First-principles data

- tetragonal TaW3Si8 (space group I4/mmm): PBE E_form -0.4 eV atom⁻¹
- orthorhombic Sn2GeSi (space group Pmm2), +1% biaxial strain in the (001) plane: PET-OMat-S (machine-learned potential) cell volume per atom 29 Å³/atom